Within rev-vdW-DF2, the reaction Ru(dmpd)2* → Ru(CH3C(CH2)CHC(CH2)CH2)(dmpd)* + H* on Ru(10-15) precovered with 11.8 H per nm² (1.69 nm² cell, dmpd: 2,4-dimethylpentadienyl) (remark: this method missed its lab check on clean surfaces' barriers; an adsorbed state may be short-lived) is found to have an activation barrier from the adsorbed reactant of 0.75 eV. Within optB88-vdW//rev-vdW-DF2, the dissociation of Ir(hfac)(CO)* into Ir(CO)* and hfac* on Ir(100) (hfac: hexafluoroacetylacetonate) (remark: the same calculation in rev-vdW-DF2 missed its lab check; a bond is so stretched that an adsorbate may be little more than its pieces; the barrier may be too low, as DFT didn't follow the whole path) is found to have an activation barrier from the adsorbed reactant of 0.65 eV. Within optB88-vdW//rev-vdW-DF2, the reaction CH3OH* → CH3* + OH* on Rh(211) precovered with 1.7 hfac per nm² (1.78 nm² cell, hfac: hexafluoroacetylacetonate) (remark: the same calculation in rev-vdW-DF2 missed its lab check on clean surfaces' barriers; the layer has a lower arrangement that the search missed; the search may have missed a lower arrangement of the layer) is found to have an activation barrier from the adsorbed reactant of 1.50 eV and a reverse activation barrier from the separately adsorbed products of 2.01 eV.